formula  space group  case  theory  result
Ti4Ni  I4/m  -  GGA-PBEsol  enthalpy of formation -0.15 eV/atom
orthorhombic ordered Fe₃Al₀.₇₅Ga₀.₂₅  Imm2  FM  GGA-PBEsol  calculated bandgap energy 0.00 eV
trigonal NaGeBiTe₃  P3m1  [0001] axis strained by +2%, remaining dimensions unchanged  SCAN  harmonic mean of the directional hole effective masses 0.442 m₀
tetragonal Pt₂NbMg  P4/mmm  -  GGA-PBEsol  volume 15.6 A^3/atom